At the HSE06 on r2SCAN+rVV10 geometries level, Mg/Ge co-substituted GaN in the layered hexagonal phase, kept flat, with cation-site fractions of 4.17% and 4.17%, respectively (fully relaxed, single Ga$_{44}$Mg$_{2}$Ge$_{2}$N$_{48}$ SQS) (remark: this method missed its lab check) shows a calculated band-gap energy (counting any defect levels) of 2.65 eV.
At the HSE06 on r2SCAN+rVV10 geometries level, Pca2₁ ZrO$_{2}$ ((011) film, +1% biaxial strain, homogeneous switching via Pbcm with O crossing the cation planes) shows a calculated band-gap energy (at the transition state) of 5.52 eV.
According to DD-PBE0 on r2SCAN+rVV10 geometries, a (001) superlattice composed of the perovskites SrTiO$_{3}$ and SrHfO$_{3}$ (1 then 3 cation planes per repeat, zero-stress cell, Pc (No. 7)) (remark: not checked against measurements) has a calculated band-gap energy of 4.87 eV.
At the HSE06 on r2SCAN+rVV10 geometries level, wurtzite ZnO with Na on 8.33% of the cation sites and Ga on 8.33% of the cation sites (stress-free, one quasi-random Zn40Na4Ga4O48 cell, uniform polarization reversal through the layered hexagonal structure) shows a calculated band-gap energy (at the transition state) of 2.50 eV.
At the HSE06 on r2SCAN+rVV10 geometries level, polar orthorhombic (Pca21) HfO$_{2}$ with Mg on 3.12% of the cation sites and Mo on 3.12% of the cation sites (zero stress, one Hf$_{30}$MgMoO$_{64}$ SQS supercell, best unconstrained minimum-energy path found for switching 32 f.u.) shows a calculated band-gap energy (at the transition state) of 3.56 eV.
According to r2SCAN+rVV10, antipolar orthorhombic (Pbca) Hf0.5Zr0.5O2 with Al on 12.5% of the cation sites and compensating vacancies on 3.12% of the O sites (clamped to the polar phase's (001) plane at 0% biaxial strain, in its own lowest orientation, one quasi-random Hf14Zr14Al4O62 cell) (remark: not checked against measurements) has a calculated band-gap energy (counting any defect levels) of 4.21 eV.
According to DFT-PBEsol, antipolar orthorhombic (Pbca) HfO2 with Sn on 6.25% of the cation sites (clamped to the polar phase's (001) plane at +2% biaxial strain, in its own lowest orientation, one quasi-random Hf30Sn2O64 cell) (remark: not checked against measurements) has a calculated band-gap energy (counting any defect levels) of 3.70 eV.
According to DFT (LDA), a rutile TiO$_{2}$/SnO$_{2}$ (100) superlattice (period: 7 + 1 cation planes, stress: zero, space group: P2/m) (remark: not checked against measurements; the rutile cell can't hold a distortion that may lower it) has a calculated band-gap energy of 1.85 eV.